First-principles data

1. monoclinic HfO2, H_{i}-F_{O} pair, on the O site with 3 Hf neighbours at a mean 2.08 Å, net spin 1 μB at charge -1 and 0 μB at charge -2, in a metastable form at charge -2: DFT-r2SCAN (remark: one charge is never the lowest (negative U); one charge would lose its carrier to a band; the host also self-traps holes; such energies were too low in their lab check) vertical optical emission energy, defect to valence band, charge -2 before capture 4.23 eV
2. β-Si3N4, Sb_{Si}, net spin 1 μB at charge 0 and 0 μB at charge -1, in a metastable form at charge 0: DD-r2SCAN (remark: it has rearranged away from the named sites; one charge is never the lowest (negative U); such values missed their lab check) vertical emission energy for radiative electron capture at charge state 0 3.59 eV, optical ionization energy (vertical) for electron detrapping from charge -1 5.55 eV, vertical optical emission energy, defect to valence band, charge -1 before capture 1.40 eV, Franck-Condon photoionization energy for hole release from charge 0 3.36 eV